gas-phase dissociation TaCl3(OMe) → TaCl3 + OCH3 by PBE0-D3(BJ)//ωB97X-D3(BJ) (remark: not checked against measurements; a ground state's spin is unsure) -> bond dissociation energy at 0 K 4.42 eV
low-density a-InGaZnO$_{4}$ model with ρ = 5.24 g·cm⁻³, Ga atom (neighbours O at 1.82, 1.84 and 1.90 Å; H at 1.56 Å; nearest metal Zn at 3.09 Å; 1.56 Å from the defect) at interstitial H (charge -1; as H on metal; nearest metals Ga at 1.6 Å, Zn at 3.1 Å, Zn at 3.2 Å, Ga at 3.2 Å and Zn at 3.3 Å) by r²SCAN (remark: such values missed their lab check; a learned potential made the glass; usually not the lowest form at this charge; the sign means little, as η is near 1) -> quadrupole coupling C_Q of ⁷¹Ga -23.6 MHz, field-gradient asymmetry η 0.99
reaction Ir(EtCp)(cod)* → Ir(cyclo[CCH2CH2CHCHCH2CH2CH])(EtCp)* + H* on Ir(111) precovered with 7.4 O per nm², 1.61 nm² cell, cod: 1,5-cyclooctadiene by optB88-vdW//rev-vdW-DF2 (remark: the same calculation in rev-vdW-DF2 missed its lab check on clean surfaces' barriers; includes a transfer of charge that depends on the cell, and is probably overstated) -> activation barrier from the adsorbed reactant 1.20 eV
bare Ru(0001), O atom (in CHO2; bonded to H and C) of reacted HCOOH (split into CHO2 (on Ru) and H (on Ru)), coverage 0.99 per nm² by r2SCAN ΔSCF on r2SCAN+rVV10 geometries (remark: not checked against measurements; other products may be lower) -> core-level O 1s binding-energy shift (relative to O bonded to H and C in gaseous HCOOH, after adding the adsorbate-free surface's work function) -2.49 eV, initial-state part of the O 1s shift (relative to O bonded to H and C in gaseous HCOOH, after adding the adsorbate-free surface's work function) 0.53 eV, final-state (screening) part of the O 1s shift (relative to O bonded to H and C in gaseous HCOOH, after adding the adsorbate-free surface's work function) -3.02 eV
gaseous ReS, name: rhenium monosulfide by CCSD(T)//ωB97X-D3(BJ) (remark: not checked against measurements; includes a large, rough spin-orbit shift) -> anion vertical detachment energy 2.16 eV
beta-N$_{4}$Si$_{3}$ (P6$_{3}$/m), O on the N site (O$_{\mathrm{N}}$), N site surrounded by 3 Si atoms averaging 1.73 Å away, m$_{tot}$(q = +1) = 0 μB, m$_{tot}$(q = 0) = 1 μB by r2SCAN + one-dimensional multiphonon theory with HSE06 coupling (remark: one charge is never the lowest (negative U); one vibration describes it poorly; from an extrapolated curve; other routes probably dominate; such values missed their lab check badly, and real capture can be far faster) -> direct multiphonon capture cross-section at 300 K (electron capture at charge +1) 4.6e-20 cm²
an adlayer of C2H5 on Cu(111), 0.9 nm² cell by rev-vdW-DF2 -> work function (4.4 per nm²) 4.00 eV, mean Bader charge per adsorbate (4.4 per nm²) -0.28 e, work function (5.5 per nm²) 4.00 eV, mean Bader charge per adsorbate (5.5 per nm²) -0.28 e, work function (6.7 per nm²) 3.95 eV, mean Bader charge per adsorbate (6.7 per nm²) -0.28 e
wurtzite-type Al$_{0.75}$Sc$_{0.25}$N containing Ti at 12.5% of cation sites and charge-balancing cation vacancies at 4.17% of cation sites, stress-free, single Al$_{28}$Sc$_{12}$Ti$_{6}$N$_{48}$ special quasirandom structure, collective polarization reversal through the hexagonal-BN-like intermediate by GGA-PBEsol (remark: the same calculation in r2SCAN+rVV10 missed its lab check; real films switch at far lower fields) -> intrinsic coercive field from the path's steepest slope (forward) 4.0 MV/cm, intrinsic coercive field from the path's steepest slope (backward) 3.8 MV/cm